DFT (PBEsol) run on orthorhombic PtCo7Si4 (platinum cobalt silicide) (space group Pmm2) finished: net magnetic moment μ = 0.10 μ_B/atom
DFT (PBE) run on AlGa2PAs2 (space group Imm2) finished: formation energy = -0.42 eV per atom
DFT (PBE) run on L12 TiPd3 finished: mean carrier speed at the Fermi energy = 2.599 10⁵ m/s
rSCAN run on tetragonal Zr2N (zirconium nitride) (space group P4_2/mnm) finished: density of states N(E) averaged over approximately EF ± 0.2 eV = 0.436 states/eV per atom
PET-OMAD-S (machine-learned potential) run on trigonal SrAlSnH (strontium aluminum tin hydride) (space group P3m1) finished: elastic constant C44 = 31.94 GPa, Poisson's ratio νH in the Hill approximation = 0.220, longitudinal sound velocity vl (polycrystalline) = 4.210 km/s, transverse sound velocity vt of the polycrystalline aggregate = 2.523 km/s, Debye temperature (elastic) = 299.3 K
PET-MAD-S 1.6 (machine-learned potential) run on rhombohedral YAlO3 (yttrium orthoaluminate) (space group R-3c), +0.5% biaxial strain in the (0001) plane finished: total energy per atom referenced to zero strain = 0.813 meV/atom, half-trace of the in-plane stress tensor (compression negative) = 2.541 GPa
rev-vdW-DF2 run on trigonal NbWS2Te2 (space group P3m1), +1.5% uniaxial strain along [11-20] finished: density of states N(E) averaged over approximately EF ± 0.2 eV = 0.637 states/eV per atom
PBE+D3(BJ) run on trigonal intermetallic CaMg2Bi2 (space group P-3m1), +0.5% biaxial strain in the (0001) plane finished: conduction-band effective mass = 0.05 m_e